an additional H atom in a-WSi2 (ensemble average over cells, no zero-point contribution) was studied in RPBE on rescaled r²SCAN geometries (remark: not checked against measurements; a cell of the glass isn't fully settled; the chain of hops may not join up in DFT; for H in metallic glasses such barriers are mostly above the measured ones; a learned potential made the glass), where its E_a,perm (per atom, vs. H2 gas) equals 1.13 eV and its activation energy of the diffusion coefficient equals 0.98 eV.

A Zn atom (bonded to 4 O; 3.93 Å from the defect) at an O vacancy holding one H (charge -1; as H on metal; the missing O was bonded to 3 In and 1 Ga; nearest metals In at 2.1 Å, In at 2.3 Å, Ga at 2.4 Å, In at 2.6 Å and Ga at 3.7 Å) in amorphous InGaZnO4 was studied in HSE06 on r²SCAN geometries (remark: such values missed their lab check; a learned potential made the glass; metals trap two of the electrons, and in HSE06 such forms are almost never as stable as charge +1), where its ⁶⁷Zn NQCC (C_Q) equals -18.3 MHz.

Within r²SCAN+rVV10//rev-vdW-DF2, the bond-breaking step that turns adsorbed SiClF into adsorbed SiF plus chlorine adatom on Ni/Si-terminated NiSi(111) (remark: not checked against measurements) is found to have a surface reaction energy ΔE, each adsorbate in its own cell of -0.94 eV.

Within r²SCAN, the B-Zn pair (BGa–ZnGa) in wurtzite GaN (charge -1, C1 symmetry, local vibrational mode: the 7th highest of 8, in a phonon gap) (remark: its lab check passed, but had no case like this) is found to have a harmonic wavenumber of 461 cm^-1 and a harmonic local-mode frequency with boron-10 substituted for the defect's boron-11 atom of 466 cm^-1.

SiH2Cl2* dissociation to SiH2Cl* + Cl* over Si-terminated TiSi(210) (lattice constants b < c < a) was studied in harmonic transition-state theory on optB88-vdW//rev-vdW-DF2 (remark: the same calculation in rev-vdW-DF2 missed its lab check on barriers; it probably has a faster way to split), where its log10 of the rate constant of the forward reaction in s⁻¹ at 200 °C equals 11.1, its log10 of the rate constant of the forward reaction in s⁻¹ at 300 °C equals 11.4, its log10 of the rate constant of the forward reaction in s⁻¹ at 400 °C equals 11.5, its base-10 logarithm of the per-site reverse rate constant in s⁻¹ at 300 °C and unit coverages equals 7.4 and its common logarithm of the reaction probability per molecule striking the surface from the gas at 300 °C equals 0.0.

Within PBEsol, Sr4Ti3O10 in the Ruddlesden-Popper structure ((001) film at +3% biaxial strain, space group Aea2, the ideal Ruddlesden-Popper cell's axes a ≤ b, single domain at 0 K and fixed strain) (remark: the same calculation in r2SCAN+rVV10 missed its lab check; the Ruddlesden-Popper cell can't hold tilts that may lower it; the cell is polar, so this may be a frozen ferroelectric's response) is found to have a minimum eigenvalue of the total (electronic + ionic) dielectric tensor of 27.0, a middle principal value of the diagonalised static permittivity tensor of 38.3 and a largest principal static dielectric constant of 60.8.

Within HSE06 on r²SCAN geometries, an O atom (bonded to 3 Ga and 1 Zn; to 2 Ga and 2 Zn without the defect; 3.07 Å from the defect) at interstitial H (charge -1; as H on metal; nearest metals Zn at 1.6 Å, Zn at 1.6 Å, Zn at 2.6 Å, Zn at 2.8 Å and Zn at 3.5 Å) in amorphous GaZnO_x (Ga/Zn = 1/2) (remark: such values missed their lab check; a learned potential made the glass; usually not the lowest form at this charge; includes a lasting rearrangement of the glass; the sign means little, as η is near 1) is found to have a ¹⁷O QCC (C_Q) of -2.27 MHz.

Within HISS, Ga on Hf's site in HfZrO4 (Pc) (net spin 0 μB at charge -1 and 1 μB at charge -2) (remark: one charge is never the lowest (negative U); the host itself traps this carrier about as well; this method missed its lab check) is found to have a trap level E_t − E_v (−2/−1) of 6.20 eV and a trap depth E_c − E_t (−2/−1) of 0.30 eV.